Calculated properties

crystal & space group & case & method & shortest Zn–Zn distance [Å] \\
\hline
ZnAg$_5$Sb$_2$ & No. 8 & dopant pair: middle & PBEsol & 3.352 \\